First-principles data

r²SCAN predicts that an O atom (of a hydroxyl; neighbours Ga at 1.92 Å (which has 4 O), Zn at 2.01 Å (4 O); H at 0.985 Å; 0.99 Å from the defect) at interstitial H (charge -1; as a hydroxyl; nearest metals Ga at 2.4 Å, Zn at 2.5 Å, Zn at 2.5 Å, Zn at 2.6 Å and Zn at 3.0 Å) in a-GaZnO (Ga:Zn = 1:5) (remark: not checked against measurements; a learned potential made the glass; it may ionize in a larger cell; metals trap two of the electrons, and in HSE06 such forms are almost never as stable as charge +1; includes a lasting rearrangement of the glass; without the cell's charged background, about 0.2 eV higher per unit of positive charge; with the core hole its sign may differ) has a ΔEB(O 1s, initial state) with respect to the pristine-film O average of 0.31 eV and a defect-induced initial-state shift in the O 1s binding energy of the same atom of -0.14 eV.